Calculated properties

Formula & Space group & Theory & Calculated smallest direct gap [eV] \\
\hline
K3B6O10Cl & R3m & r²SCAN & 6.09 \\